Calculated properties

crystal, symmetry, functional, remark, energy of formation [eV/atom]
Ti2Se3Te, P-6m2, MS2, doubtful: it includes the strain energy of another functional's geometry, -0.9